Calculated properties

According to DFT (r2SCAN), Li3MnCuAs2 (space group Pnma) has an electron effective mass m* of 0.85 m_0.

According to r²SCAN+rVV10, CuZnSn3P5 (space group P21) has a net magnetic moment μ of 0.0 μB/atom.